{"formula": "isolated Fe⁰–Sb⁰ atom pair", "case": "lowest-energy spin-unrestricted solution found", "xc": "scalar-relativistic Hartree-Fock", "remark": "unlike r2SCAN's", "net number of unpaired electrons at 2 Å": 3, "net number of unpaired electrons at 2.2 Å": 3}